Simulation summary

compound & space group & case & functional & remark & result \\
\hline
ordered ZnS$_{0.25}$Se$_{0.75}$ & P3m1 & - & DD-RSH-CAM & - & calculated largest eigenvalue gap in the neighborhood of the Fermi level 3.018 eV; calculated HOMO-LUMO energy gap ΔE$_{HL}$ 3.018 eV \\
θ-CuGa$_2$(001) surface & - & 17.3 Å thick film & PBEsol & - & specific surface energy 1.1 J m⁻² \\
Sr$_2$Ca$_6$Ir & Fm$\bar{3}$m & - & r2SCAN & - & DOS within ~0.4 eV of E$_F$ 0.867 states/eV per atom \\
Bi4Si3O12 & I-43d & Zr substituting for Bi, 1 in 8 & PBEsol & - & energy of substitution -3.1 eV \\
CsKZnSn & Ama2 & V$_{Sn}$[0], supercell of 32 atoms & optPBE-vdW & - & calculated largest eigenvalue gap in the neighborhood of the Fermi level 0.346 eV; calculated HOMO-LUMO energy gap ΔE$_{HL}$ 0.158 eV \\
Pt$_5$PdCo$_2$Ni$_4$ & Imm2 & - & r2SCAN & doubtful: the run may have ended in a false, metastable or unconverged electronic or spin state & atomic volume 13 Å^3/atom \\
SrIrNiZn(11$\bar{2}$0) surface & R3m & 6.3 Å thick film & SevenNet-0 (machine-learned potential) & - & specific surface energy 1.3 J m⁻² \\
Ti$_4$CrCN$_4$ & R$\bar{3}$m & N$_{C}$[0], 40-atom supercell, referenced to the pure elements & PBEsol & - & defect formation energy -2.0 eV \\